Calculated properties

DFT-PBEsol run on In8GaBi2 (space group Immm, No. 71), (010)-oriented surface, 8.0 Å thin film finished: calculated band gap Eg = 0.00 eV
DFT-r2SCAN run on Mg4La4Zn3CdIn4 (space group P-43m, No. 215) finished: crystallographic density Dx = 5.918 g cm⁻³, mean NN distance = 3.164 Å, lattice parameter a = 7.360 Å, average distance d_avg from Zn to the 8 nearest atoms = 3.175 Å, average distance d_avg from Cd to the 8 nearest atoms = 3.223 Å
r2SCAN+SOC run on La2Ir3AgSb4 (space group C222), Ga substituting for Sb (site 3 of 3), 1 in 12 (remark: doubtful: it includes the strain energy of another functional's geometry) finished: substitution energy = 0.21 eV
SevenNet-l3i5 (machine-learned potential) run on Li2UN2 (space group P-3m1, No. 164), (11-20)-oriented surface, 3.4 Å thin film finished: surface formation energy = 0.71 J m⁻²